{"formula": "Al2Ga2InP5", "sg": "I-4m2, tetragonal", "xc": "PBEsol", "remark": "doubtful", "static dielectric constant": 12.1}
{"formula": "BiLi2RbBr3Cl3", "sg": "P1, triclinic", "case": "under biaxial strain of -0.5% in the (100) plane", "xc": "r2SCAN", "static dielectric constant": 9.6}
{"formula": "ZnPbRb2F6", "sg": "Fm-3m, cubic", "xc": "r2SCAN", "static dielectric constant": 14.5}
{"formula": "strontium aluminum tantalate (Sr2AlTaO6)", "sg": "Fm-3m, cubic", "case": "keeping the Ba2AlTaO6 lattice", "xc": "PBEsol", "static dielectric constant": 39.8, "experimental value": "unstrained Sr2AlTaO6 (Fm-3m): static permittivity 12"}
{"formula": "Zn4BeS4Se", "sg": "Imm2, orthorhombic", "xc": "PBEsol", "static dielectric constant": 9.1}
{"formula": "RbCdClBr2", "sg": "P21/m", "case": "-1.5% biaxial strain in the (001) plane", "xc": "r2SCAN", "static dielectric constant": 7.5}
{"formula": "ilmenite-type magnesium metatitanate", "case": "[1-100] axis strained uniaxially by -1.2%", "xc": "PBEsol", "static dielectric constant": 18.7, "experimental value": "unstrained MgTiO3 (R-3): static permittivity 16 (microwave circulator material)"}
{"formula": "Ag3K3Sb2", "sg": "R-3m, rhombohedral", "xc": "PBEsol", "remark": "doubtful", "static dielectric constant": 14.4}